First-principles data

superlattice of alternating (001) layers of perovskite CaTiO3 and CaZrO3, alternating 1 and 1 cation planes, zero stress | HSE06 on r2SCAN+rVV10 geometries (remark: not checked against measurements) | energy with respect to 0.5 CaTiO3 + 0.5 CaZrO3 in their perovskite phases 74.5 meV per formula unit